ferroelectric orthorhombic HfO2, Hf vacancy (VHf), lowest-energy configuration for each charge state by DFT (r2SCAN) (remark: a doubtful state; not checked against measurements) → minimum principal component of the elastic dipole tensor, charge state -4, Fermi level at the valence band maximum (positive for expansion) 7.2 eV, intermediate principal double-force moment of the defect (elastic dipole, positive = expansive), charge -4, Fermi level at the top of the valence band 19.1 eV, largest eigenvalue of the defect force-dipole tensor at charge -4, with the Fermi level at the valence band edge (positive when the defect expands the lattice) 19.8 eV
2H-AlN, Ir atom occupying an Al lattice site (IrAl), lowest-energy configuration for each charge state by hybrid DFT (HSE06) (remark: not checked against measurements) → minimum principal component of the elastic dipole tensor, charge state +1, Fermi level at the valence band maximum (positive for expansion) 2.2 eV, intermediate principal double-force moment of the defect (elastic dipole, positive = expansive), charge +1, Fermi level at the top of the valence band 5.3 eV, largest eigenvalue of the defect force-dipole tensor at charge +1, with the Fermi level at the valence band edge (positive when the defect expands the lattice) 8.7 eV
zinc-blende SiGe, interstitial vanadium, atomically ordered alloy, global-minimum geometry for each charge state q by hybrid DFT (HSE06) (remark: the spin is unsure; not checked against measurements) → minimum principal component of the elastic dipole tensor, charge state +1, Fermi level at the valence band maximum (positive for expansion) 4.4 eV, intermediate principal double-force moment of the defect (elastic dipole, positive = expansive), charge +1, Fermi level at the top of the valence band 5.7 eV, largest eigenvalue of the defect force-dipole tensor at charge +1, with the Fermi level at the valence band edge (positive when the defect expands the lattice) 5.7 eV
B20 CoSi (No. 198), Mn atom occupying a Co lattice site (MnCo) by RPBE (remark: not checked against measurements) → minimum principal component of the elastic dipole tensor (positive = expansive) 1.9 eV, second-largest principal component of the elastic dipole tensor (positive if the defect expands the lattice) 2.8 eV, P1 (elastic dipole principal values ordered P1 ≥ P2 ≥ P3, positive for dilatation of the crystal) 2.8 eV